## Si(100)-(2×1), with one H on each dimer atom, after adding 5.1 HF per nm², one impact of a neutral 25 eV Ar atom, along the surface normal, aiming point 0.1 Å from the uppermost Si atom, trajectory missing H 1.0 Å above the top by 1.17 Å and H 0.5 Å above the top by 1.29 Å, 0 K slab, at the instant of maximum force on the projectile
r2SCAN meta-GGA results
remark: not checked against measurements; one trajectory, not a mean
potential energy with respect to the substrate at rest and the projectile at infinite separation: 11.88 eV

## ML WSe$_{2}$, one impact of a neutral 25 eV Ar atom, normal incidence, impact line 1.12 Å from a top Se atom and 1.16 Å from a W atom 1.7 Å below the top, slab at 0 K, at peak force on the projectile
r2SCAN meta-GGA results
remark: not checked against measurements; one trajectory, not a mean
potential energy with respect to the substrate at rest and the projectile at infinite separation: 12.19 eV

## bare (100) face of Si$_{0.5}$Ge$_{0.5}$ reconstructed into a p(2×2) pattern of tilted dimers, one impact of a neutral 50 eV Ar atom, incident along the normal, aimed at a point 0.1 Å from the highest atom, which is Ge, on a line that passes 0.09 Å from Ge at the top and 1.84 Å from Ge 1.7 Å below the top, slab at 0 K, at the moment of the greatest force on the projectile
PBEsol on r²SCAN geometries results
remark: not checked against measurements; one trajectory, not a mean
potential energy with respect to the substrate at rest and the projectile at infinite separation: 30.41 eV

## bare α-SiO$_{2}$ (quartz) (0001), siloxane-closed, one impact of a neutral 25 eV Kr atom, incident along the normal, aimed at a point 0.1 Å from the highest Si atom, on a line that passes 1.57 Å from O at the top and 1.51 Å from O 0.1 Å below the top, slab at 0 K, at the moment of the greatest force on the projectile
PBEsol on r²SCAN geometries results
remark: not checked against measurements; one trajectory, not a mean
potential energy with respect to the substrate at rest and the projectile at infinite separation: 12.60 eV

## clean β-Si$_{3}$N$_{4}$ (0001) surface after reconstruction, one impact of a neutral 25 eV Br atom, incident along the normal, aimed at a point 0.1 Å from the highest Si atom, on a line that passes 0.10 Å from Si 0.6 Å below the top and 1.66 Å from N at the top, slab at 0 K, at the moment of the greatest force on the projectile
r²SCAN+rVV10 on r²SCAN geometries results
remark: not checked against measurements; one trajectory, not a mean
potential energy with respect to the substrate at rest and the projectile at infinite separation: 9.48 eV

## unsupported monolayer h-BN, one impact of a neutral 5 eV O atom, incident along the normal, on a line that passes 0.71 Å from B at the top and 0.73 Å from N at the top, slab at 0 K, at the moment of the greatest force on the projectile
PBEsol on r²SCAN geometries results
remark: not checked against measurements; one trajectory, not a mean
potential energy with respect to the substrate at rest and the projectile at infinite separation: 1.06 eV

## restructured form of amorphous Al$_{2}$O$_{3}$ with F, one impact of a neutral 15 eV Ar atom, θ$_{i}$ = 0°, aim point 0.1 Å off the centre of the largest gap between the top atoms, impact parameters 0.39 Å to Al (1.4 Å below the top) and 1.55 Å to O (0.9 Å below the top), T = 0 K, at the instant of maximum force on the projectile
r2SCAN meta-GGA results
remark: not checked against measurements; one trajectory, not a mean; a learned potential made the glass
potential energy with respect to the substrate at rest and the projectile at infinite separation: 9.17 eV

## ML MoS$_{2}$, one impact of a neutral 25 eV Ne atom, normal incidence, impact line 1.44 Å from one top S atom and 1.89 Å from another top S atom, slab at 0 K, at peak force on the projectile
r²SCAN+rVV10 on r²SCAN geometries results
remark: not checked against measurements; one trajectory, not a mean
potential energy with respect to the substrate at rest and the projectile at infinite separation: 7.41 eV

## initially bare W(110), after adding 14.2 O per nm², one impact of a neutral 15 eV Ar atom, incident along the normal, aimed at a point 0.1 Å from the middle of the widest gap between the top atoms, on a line that passes 1.47 Å from O 1.2 Å above the top and 1.59 Å from O 1.2 Å above the top, slab at 0 K, at the moment of the greatest force on the projectile
PBEsol on r²SCAN geometries results
remark: not checked against measurements; one trajectory, not a mean
potential energy with respect to the substrate at rest and the projectile at infinite separation: 10.08 eV

## fluorinated m-HfO$_{2}$($\bar{1}$11) (18.3 F nm⁻²) after 4.6 nm⁻² O → 2 F exchanges, one impact of a neutral 25 eV Ar atom, along the surface normal, aiming point 0.1 Å from the uppermost Hf atom, trajectory missing F 1.2 Å above the top by 1.35 Å and F 1.0 Å above the top by 1.67 Å, 0 K slab, at the instant of maximum force on the projectile
RPBE on r²SCAN geometries results
remark: not checked against measurements; one trajectory, not a mean
potential energy with respect to the substrate at rest and the projectile at infinite separation: 15.91 eV

## free-standing single-layer graphene, one impact of a neutral 25 eV Ar atom, incident along the normal, aimed at a point 0.1 Å from the middle of the widest gap between the top atoms, trajectory axis 1.32 Å from a surface-top C and 1.36 Å from another surface-top C, slab temperature 0 K, at maximum force on the projectile
r2SCAN meta-GGA results
remark: not checked against measurements; one trajectory, not a mean
potential energy with respect to the substrate at rest and the projectile at infinite separation: 14.74 eV

## ML WS$_{2}$, one impact of a neutral 25 eV Ar atom, incident along the normal, aimed at a point 0.1 Å from the middle of the widest gap between the top atoms, trajectory axis 1.73 Å from a surface-top S and 1.87 Å from another surface-top S, slab temperature 0 K, at maximum force on the projectile
r²SCAN+rVV10 on r²SCAN geometries results
remark: not checked against measurements; one trajectory, not a mean
potential energy with respect to the substrate at rest and the projectile at infinite separation: 11.10 eV